Computed values

RPBE gives diffusive transport of aluminum along the Σ3[1-10](111) symmetric tilt GB in copper (fcc) (remark: the same calculation in r2SCAN missed its lab check) an energy of the substitutional Al above the most stable state of Al there of 0.00 eV and an energy of the pair of substitutional Al and a vacancy on Cu sites above the most stable state of Al there of 0.98 eV.